Task: estimate the DFT-PBEsol result for SnTiF6 [Fm-3m].
Answer: total (electronic + ionic) dielectric constant 22.0

Q: What does N12 give for CuSc2AsS2 [I-4m2] (remark: doubtful)?
A: The total (electronic + ionic) dielectric constant is 12.5.

Q: What does DFT-PBEsol give for Na3MoO3F3 [R3] ((0001) in-plane biaxial strain of -4.5%, no out-of-plane cell relaxation)?
A: The total (electronic + ionic) dielectric constant is 5.7.

Q: What does DFT-PBEsol give for HP-bismuth oxide (-0.8% (0001) biaxial strain)?
A: The total (electronic + ionic) dielectric constant is 51.9.
Experiment gives unstrained Bi2O3 (P21/c) a static permittivity of 18.2 (298 K, at 2 MHz).

Q: What does DFT-r2SCAN give for GaAl3N4 [R3m] (same cell size and shape as InAl3N4)?
A: The total (electronic + ionic) dielectric constant is 9.4.

Task: estimate the DFT-PBEsol result for NbVO5 [Pmn21].
Answer: total (electronic + ionic) dielectric constant 46.2

Q: What does DFT-PBEsol give for Mg2ZrS3O [Cm]?
A: The total (electronic + ionic) dielectric constant is 13.5.

Q: What does DFT-r2SCAN give for InGaAlBAsN3 [P1] (remark: doubtful)?
A: The total (electronic + ionic) dielectric constant is 15.6.

Task: estimate the DFT-r2SCAN result for LaBiAl2O6 [R3].
Answer: total (electronic + ionic) dielectric constant 54.8

Task: estimate the DFT-r2SCAN result for KRb2Sc3Te6 [Cm].
Answer: total (electronic + ionic) dielectric constant 14.0

Q: What does DFT-r2SCAN give for tin niobate [C2/c] (-2.4% [100] uniaxial strain)?
A: The total (electronic + ionic) dielectric constant is 79.6.

Task: estimate the DFT-PBEsol result for AlGa3P2Sb2 [C2] (-2% (100) biaxial strain) (remark: doubtful).
Answer: total (electronic + ionic) dielectric constant 14.8